C<sub>12</sub>H<sub>17</sub>BrO<sub>2</sub> (space group #2) by r²SCAN+rVV10 → C–H nearest-neighbor distance 1.09 Å, C–O nearest-neighbor distance 1.22 Å, C–Br nearest-neighbor distance 1.99 Å
PtSiP (space group #4) by r2SCAN → mean Bader effective charge Q<sub>B</sub> of Pt -0.98 e, mean Bader effective charge Q<sub>B</sub> of Si 1.37 e, mean Bader effective charge Q<sub>B</sub> of P -0.39 e
Pt<sub>9</sub>CuAl<sub>2</sub> (space group #123) by r2SCAN → plasma frequency 5.12 eV, Fermi-surface rms average of v<sub>F</sub> 4.15 ×10⁵ m/s, ρ<sub>0</sub> × λ 8.65 ×10⁻¹⁶ Ω m², minimum plasma energy ħω_p 4.47 eV, maximum plasma energy ħω_p 5.42 eV, ρ × λ (best axis) 7.80 ×10⁻¹⁶ Ω m²
SrPd<sub>3</sub>O<sub>6</sub> (space group #65) by r2SCAN → CIELAB lightness 71, CIELAB a* -3, b* coordinate in CIELAB colour space 1, chroma C* 3